Within hybrid DFT (HSE06), a (010)-oriented surface of monoclinic Ge1 N2 O1 Ti1 (space group Cc, #9) (12.0 Å film) is found to have an electron affinity of 2.86 eV.
Within TM, a (010)-oriented surface of monoclinic As1 Ca2 Ga1 Ge1 (space group P2_1/m, #11) (4.1 Å film) is found to have an electron affinity of 2.34 eV.